First-principles data

an O vacancy near the interface of amorphous Al2O3 on β-Ga2O3(-201), 6.0 Å into the β-Ga2O3 from interface 1 / DFT-HSE06 (remark: one site in one model; this method missed its lab check) / (+2/0) charge transition level above the VBM of β-Ga2O3: 3.22 eV
insertion reaction NiCl2 + SiCl2 → Ni(SiCl3)Cl in the gas phase / r2SCAN-D4//ωB97X-D3(BJ) (remark: the same calculation in ωB97M-V missed its lab check on transition metals' reaction enthalpies; an atom bridges the metal and another atom in the product) / enthalpy of reaction at 298 K: -168.0 kJ/mol